Calculated properties

formula, symmetry, system, functional, calculated energy gap [eV], lab value
Al3As2P, #156, -, PBE, 1.4, -
ordered Hf0.5Zr0.5Si (100) surface, #11, 15.9-Å-thick slab, PBE, 0.0, -
AlBiGaSb, #8, -, PBE, 0.0, -
Sn2GeSi3N8, Pm, -, PBE, 1.7, -
zirconium oxysulfide, #156, "2D slab, 2 monolayers", rev-vdW-DF2, 0.2, -
indium(I) iodide (010) surface, #63, 12.4-Å-thick slab, HSE06@PBE, 2.1, -
ordered As2S1.5Se1.5, #8, "2D slab, 2 monolayers", HSE06@PBE, 1.4, bulk As2S1.5Se1.5 (amorphous): optical gap 2.0 eV
ordered In0.5Ga0.5S, #160, "2D slab, 4 monolayers", HSE06@PBE, 1.7, -